{"compound": "thermal ALD recipe for CoSi2 that doses cobalt 2,4-pentanedionate (Co(acac)3) and then SiH3N(CH3)2 onto the Si-terminated CoSi2(111) substrate", "system": "doses: 10 Pa for 2 s then 100 Pa for 10 s, with 5 s purges, acac: acetylacetonate", "method": "a mean-field microkinetic model on rev-vdW-DF2 (worse than guessing on published processes)", "remark": "this model missed its lab check; growth from the precursor alone may be false; the model has no sink for the precursor's carbon, so any that stays limits growth; no growth of CoSi2, with solid SiO2 favoured; that may be false, as this functional puts deposition too far uphill", "net areal density of Co atoms added per cycle at 100 °C [atoms/nm²]": 0.00, "net areal density of Si atoms added per cycle at 100 °C [atoms/nm²]": 0.00}